Calculated properties

| crystal | space group | system | method | remark | result |
|---|---|---|---|---|---|
| Sr2BeO3 | Cmce | - | r2SCAN+rVV10 | - | formation enthalpy -3.0 eV/atom |
| Heusler Co₂TiSn | - | - | r2SCAN | - | formation energy of the most stable exchange antisite pair 2.23 eV |
| Co2P2O7 | P21/c | - | HSE06 | - | computed band gap E_g 4.9 eV |
| Sc4In2O9 | P-3c1 | - | DD-r2SCANH with spin-orbit coupling | - | computed band gap E_g 6.4 eV |
| TmCoGe | Pnma, orthorhombic | (2 0 1) surface plane | r2SCAN | - | work function φ 3.8 eV |
| Rh₆AgGa₅ | Cmmm, orthorhombic | - | r2SCAN | - | magnetization M 0.0 μB/atom |
| Ga2TeS2 | Cc | - | r2SCAN+rVV10 | - | density 4.51 g/cm3; energy relative to competing phases 71 meV/atom; atomisation energy per atom 3.56 eV/atom |
| Mg₂NiGe₂ | C2/m, monoclinic | - | r2SCAN | - | formation enthalpy -0.3 eV/atom |
| Ca₃Mn₂Ir₂O₁₂ | P1, triclinic | - | r2SCAN | - | average volume per atom 11 Å³/atom |
| η-Mo₃Ni₃C | - | - | r2SCAN | - | formation enthalpy 0.0 eV/atom |
| YMg₄Ga₂ | P4₂/mnm, tetragonal | (2 1 1) surface plane | RPBE | on (211), next to Mg and Y | E_ads(dissociated H₂, adjacent fragments, RPBE) -0.40 eV |
| ScZr₂Sb | P4₂/mmc, tetragonal | (1 0 0) surface plane | r2SCAN | - | surface energy σ 1.4 J m-2 |
| Pd8C | Fm-3m | - | r2SCAN | - | formation enthalpy 0.1 eV/atom |
| Zr₃Co | Cmcm, orthorhombic | (0 4 1) surface plane | r2SCAN | - | work function φ 3.5 eV |
| Ca₁₀AlTi₈NbSi₁₀O₅₀ | P1̄, triclinic | - | r2SCAN+U | - | density 3.58 g/cm3; energy relative to competing phases 2 meV/atom |
| Rb₂NaAu₂ | C2/c, monoclinic | - | r2SCAN | - | density 5.54 g/cm3; energy relative to competing phases 22 meV/atom; atomisation energy per atom 2.15 eV/atom; density of states at the Fermi energy 0.31 per eV per atom |
| Eu3InO | Pm-3m | (110) surface | r2SCAN+rVV10 | - | surface energy σ 1.0 J m-2 |
| Ba₆SnO₂ | C2/m, monoclinic | - | r2SCAN+rVV10 | - | formation enthalpy -1.4 eV/atom |
| Ca₅MnO₆ | C2/m, monoclinic | - | HSE06 | - | average volume per atom 13 Å³/atom |
| MgGa2GeN4 | Pmn21 | - | DD-r2SCANH with spin-orbit coupling | - | computed band gap E_g 4.2 eV |
| Pd7Se2 | P21/c | (001) surface | r2SCAN | perhaps lowered by a distortion | surface energy σ 1.0 J m-2 |
| thortveitite-type calcium pyroarsenate | - | (1 1 0) surface plane | G0W0 from r2SCAN, with the vacuum from r2SCAN | - | depth of the G0W0 conduction band minimum below the vacuum level at the most stable surface 1.60 eV; G0W0 ionization potential of the most stable surface 8.58 eV |
| Sc₁₀In₃Te₃ | P6̄2m, hexagonal | - | r2SCAN | - | average volume per atom 23 Å³/atom |
| Ba₂VO₄ | P2₁/c, monoclinic | - | r2SCAN | - | average volume per atom 17 Å³/atom |